DFT results

With r2SCAN, we obtain for Y$_2$Pd$_3$CuGe$_4$ [P$\bar{4}$m2] (remark: metallic, and in good metals electrons carry most of the heat) a B/G of 3.85, a compressional wave velocity of 4.56 km s⁻¹, a transverse elastic wave velocity v$_t$ of 2.00 km s⁻¹, an average acoustic velocity of 2.26 km s⁻¹, a θ$_{Debye}$ of 257 K and an amorphous limit of the lattice thermal conductivity of 0.69 W m-1 K-1. Calculations on CaAg5F8 [I-4] with r2SCAN yield a B/G of 6.56, a compressional wave velocity of 3.29 km s⁻¹, a transverse elastic wave velocity v$_t$ of 1.17 km s⁻¹, an average acoustic velocity of 1.33 km s⁻¹, a θ$_{Debye}$ of 166 K and an amorphous limit of the lattice thermal conductivity of 0.55 W m-1 K-1. With r2SCAN, we obtain for NbRuRhGe [I-4m2] (remark: metallic, and in good metals electrons carry most of the heat) a B/G of 3.82, a compressional wave velocity of 5.61 km s⁻¹, a transverse elastic wave velocity v$_t$ of 2.47 km s⁻¹, an average acoustic velocity of 2.79 km s⁻¹, a θ$_{Debye}$ of 339 K and an amorphous limit of the lattice thermal conductivity of 0.98 W m-1 K-1. With r2SCAN, we obtain for NiPd$_3$Ga$_4$ [R3] (remark: metallic, and in good metals electrons carry most of the heat) a B/G of 2.62, a compressional wave velocity of 4.87 km s⁻¹, a transverse elastic wave velocity v$_t$ of 2.45 km s⁻¹, an average acoustic velocity of 2.75 km s⁻¹, a θ$_{Debye}$ of 338 K and an amorphous limit of the lattice thermal conductivity of 0.93 W m-1 K-1.